DFT results

According to r2SCAN meta-GGA, Sc4Ga13 (Cmmm, no. 65) has a net spin moment of 0.00 μ_B/atom. At the r2SCAN meta-GGA level, KLiF2 (Pna21) shows an average volume per atom of 14.0 Å³/atom. At the r2SCAN meta-GGA level, LiCoSCl (I212121, no. 24) shows a heat of formation of -1.07 eV/atom. At the DFT (PBEsol) level, CaMg9O10 (Pmmm, no. 47) shows a PBEsol (∂P/∂T)_V at 300 K of 5.30 MPa/K. According to r2SCAN meta-GGA, BeB6C (C2/m) has a heat of formation of -0.19 eV/atom. At the r2SCANh level, Ac2Mg3P4 (P-6m2) shows a heat of formation of -1.20 eV/atom. At the r2SCAN+U level, Sr4NiRuO8 (Cmmm, no. 65) shows an average volume per atom of 13.4 Å³/atom. According to r2SCAN+D4, Bi2Ge2TeSe4 (P-3m1, no. 164) has a net spin moment of 0.00 μ_B/atom. According to r2SCAN meta-GGA, HoPtSb (F-43m) has a calculated density of 11.39 g cm⁻³ and a formation energy with respect to competing phases of -199 meV per atom. According to r2SCAN meta-GGA, TlFe2Te2 (Cmmm) has an average volume per atom of 25.7 Å³/atom. According to r2SCAN+rVV10, RbBiP2S6 (P21, no. 4) has an average volume per atom of 24.9 Å³/atom. According to r2SCAN meta-GGA, RbSrF3 (R-3, no. 148) has a net spin moment of 0.00 μ_B/atom. According to r2SCAN+rVV10, Na2SiN2 (Ibam, no. 72) has a K_0 of 82 GPa. According to HSE06 hybrid DFT, K3SbSe3 (R3m) has a net spin moment of 0.00 μ_B/atom. According to r2SCAN meta-GGA, Gd2Cr2C3 (C2/m, no. 12) has a heat of formation of -0.28 eV/atom. At the DFT (PBE) level, KCuCoSe2 (Cccm, no. 66) shows a net spin moment of 0.00 μ_B/atom.